DFT-r2SCAN predicts that CaCoGa2 (R-3m) has an imaginary part of the interband dielectric function at 0.5 eV of 54, an imaginary part of the interband dielectric function at 0.75 eV of 54, an imaginary part of the interband dielectric function at 1 eV of 44, an imaginary part of the interband dielectric function at 1.25 eV of 30, an imaginary part of the interband dielectric function at 1.5 eV of 21 and an imaginary part of the interband dielectric function at 2 eV of 11.
r2SCAN+U gives RaCe2Mn2O7 (I4/mmm, tetragonal) an imaginary part of the interband dielectric function at 0.5 eV of 15, an imaginary part of the interband dielectric function at 0.75 eV of 4.0, an imaginary part of the interband dielectric function at 1 eV of 3.1, an imaginary part of the interband dielectric function at 1.25 eV of 4.9, an imaginary part of the interband dielectric function at 1.5 eV of 2.6 and an imaginary part of the interband dielectric function at 2 eV of 1.7.